When a neutral N vacancy in Sr2N2Cl (C2/c) (30-atom supercell, referenced to the pure elements) is calculated with DFT (PBEsol), the E_form is 0.67 eV.

We ran HISS on Pt on the Ir site in IrMoO6 (P4/mnc) (site fraction 1/4) (remark: doubtful: the cell isn't fully relaxed) and found that its D(E) averaged from about 0.4 eV below to about 0.4 eV above EF is 0.106 states/eV per atom.

When Pd5Pt2Fe2 (010) (C2/m) (film thickness 7.6 Å) is calculated with DFT (PBEsol), the work function Φ is 5.04 eV.

We ran DFT (r2SCAN) on Zr8C3N2 (C2/m) and found that its cell parameter a is 11.43 Å, its unit cell dimension b is 6.596 Å and its length of lattice vector c is 5.746 Å.

We ran PBEsol+D3(BJ) on RbCsS2 (Imm2) and found that its computed band gap is 1.72 eV.

When a 2D sheet of SnVS4 (P2/c) (2 monolayers) is calculated with HSE06+D3(BJ), the IP is 7.14 eV.

We ran SevenNet-l3i5 (machine-learned potential) on Cu4Sr4SbAs3 (I4mm) and found that its transverse wave speed cT in a polycrystalline solid is 1.850 km s⁻¹ and its elastic Debye temperature θD is 213.9 K.

We ran PBEsol+D3(BJ) on GaCsCl3 (010) (P-1) (film thickness 6.6 Å) and found that its EA is 1.97 eV.

When Sn on the In site in PbIn2HgCl4 (C2/m) (site fraction 1/6) is calculated with DFT (LDA) (remark: doubtful: it includes the strain energy of another functional's geometry), the substitution energy E_sub is 0.73 eV.

We ran DFT (PBEsol) on a neutral H vacancy (next to 6 Rb) in Rb3KH4 (Pm-3m) (32-atom cell) and found that its total spin magnetic moment of the cell is 1 Bohr magnetons and its highest spin magnetic moment among all atomic sites is 0.015 Bohr magnetons.

When RhLiNaKH6 (F-43m) is calculated with DFT (LDA), the conduction-band effective mass is 0.66 m₀.

When Zr3Ti4As4 (Immm) is calculated with optB88-vdW, the D(E) averaged from about 0.4 eV below to about 0.4 eV above EF is 0.708 states/eV per atom.